Relaxed structures from a DFT study of the gas-phase oxidative addition RhCl3 + H2S → RhH(SH)Cl3

They can include metastable forms and fragments. Learned potentials proposed many of the starting structures.

A free molecule (3 Cl, 2 H, 1 Rh and 1 S atoms, triplet), relaxed in ωB97X-D3(BJ):
7
pbc="F F F"
Rh 0.14 -0.466 -0.138
Cl 0.398 -1.433 1.837
Cl -0.495 1.086 -1.742
Cl 0.639 -2.096 -1.548
H 1.545 0.015 -0.12
S -0.447 1.544 0.842
H -1.78 1.35 0.869

A free molecule (3 Cl, 2 H, 1 Rh and 1 S atoms, singlet), relaxed in ωB97X-D3(BJ):
7
pbc="F F F"
Rh 0.461 0.149 -0.135
Cl 1.524 -1.52 -1.111
Cl 1.961 1.775 -0.138
Cl -1.197 1.532 0.781
H 0.917 -0.331 1.193
S -1.504 -0.981 0.265
H -2.163 -0.624 -0.855

The reactants' complex (3 Cl, 2 H, 1 Rh and 1 S atoms, singlet), relaxed in ωB97X-D3(BJ):
7
pbc="F F F"
Rh 0.746 -0.469 -0.67
Cl 1.533 1.524 -1.43
Cl 0.381 -2.557 0.148
Cl -1.273 -0.224 -1.508
S 0.126 0.431 1.216
H -0.501 1.542 0.777
H -1.013 -0.247 1.467
